Computed values

CoRh2O4 [Fd-3m], element: O, hole: whole | r2SCAN+U, with a whole hole | O K-edge first inflection point (r2SCAN+U): 531.0 eV | O K-edge first peak position (r2SCAN+U): 531.5 eV | absorption cross section at the first peak of the O K edge (r2SCAN+U): 1.808 Mb | position of the most intense O K-edge XANES peak (r2SCAN+U): 531.5 eV